Computed values

Q: What does B3LYP give for In8GaSi7O28 [Cm]?
A: The calculated band-gap energy is 2.04 eV.